PBE predicts that rock salt gallium(III) arsenide (#225) has a K0 of 72 GPa. In experiments on GaAs (F-43m), the bulk modulus is 75.4 GPa (single crystal, 298 K, from single-crystal elastic constants).
PBE+D3(BJ) gives a neutral missing Hf atom (next to 6 S) in trigonal ordered Hf0.5Zr0.5S1.5Se0.5 (#156) (36-atom cell, from the pure elements) a formation enthalpy of 7.30 eV.
PBEsol gives a Sn atom occupying a Ga lattice site (site 1 of 2) in rhombohedral ordered In0.2Ga0.4Al0.4As (#160) (25% Sn) a lattice parameter along the a axis of 4.099 Å, a unit cell dimension c of 50.88 Å, an average distance from the impurity site to the 4 nearest atoms of 2.688 Å and a ΔV_atom/V_atom of 3.509 %.
PBEsol gives neutral interstitial F in monoclinic ordered Ge0.5Si0.5O2 (#4) (24-atom cell) a theoretical widest band gap in the vicinity of the Fermi level of 3.221 eV and a theoretical ε(lowest unoccupied) − ε(highest occupied) of 0.563 eV.
PBEsol gives PdF4 (I41md) a lattice parameter along the a axis of 6.578 Å and a unit cell dimension c of 5.925 Å.
PBE gives the (010) facet of orthorhombic Ge2Si4W3 (#42) (20.6 Å film) a near-Fermi-level density of states (DOS, window half-width ≈ 0.2 eV) of 0.402 states/eV per atom.
PBEsol predicts that a N atom occupying an O lattice site in O'3-sodium nickelate (12.5% N) has a near-Fermi-level density of states (DOS, window half-width ≈ 0.4 eV) of 0.359 states/eV per atom, a spin polarization near the Fermi level of 79.49 %, a total magnetic moment per cell of 3 μ_B and a maximum local spin moment of 0.695 μ_B.
SevenNet-l3i5 (machine-learned potential) gives monoclinic InN6Sc5 (#12) a cell volume per atom of 11.8 Å^3/atom.
LDA gives a nanosheet of monoclinic HO3PSn (#9) (1 layer) an IP of 6.18 eV.
AM05 gives tetragonal ordered CdS0.8Te0.2 (#119) a ΔHf of -0.53 eV/atom.
PBEsol gives the (110) facet of monoclinic niobium diarsenide (NbAs2) (#12) (6.2 Å film) a surface energy γ of 1.52 J m-2.
PBE gives TiNbSi2 (Immm) a lattice parameter along the a axis of 3.575 Å, a cell parameter along the b axis of 4.540 Å, a unit cell dimension c of 7.537 Å, a density of 5.347 g/cm³, an average distance from each atom to its closest neighbor of 2.585 Å and a minimum nearest-neighbour distance of 2.573 Å.